With r2SCAN, we obtain for triclinic Cu$_{3}$NiO$_{4}$ [#2] a formation energy of -0.81 eV/atom.

With r2SCAN, we obtain for triclinic scandium tantalate [#2] (no spin) a formation energy of -3.47 eV/atom.

With r2SCAN, we obtain for Bi3(BF4)2F7 [P-42m] a formation energy of -2.75 eV/atom.

With r²SCAN+rVV10, we obtain for tetragonal rubidium copper trifluoride [#127] a formation energy of -2.42 eV/atom.

With PBE, we obtain for orthorhombic BeZr [#63] a formation energy of -0.07 eV/atom.

Calculations on hexagonal BS$_{3}$Tm [#176] with r2SCAN yield a formation energy of -1.33 eV/atom.

Calculations on trigonal ordered K$_{0.5}$Li$_{0.5}$MgBi [#164] with r2SCAN yield a formation energy of -0.54 eV/atom.

With r²SCAN+rVV10, we obtain for tetragonal I$_{5}$NaSn$_{2}$ [#140] a formation energy of -0.70 eV/atom.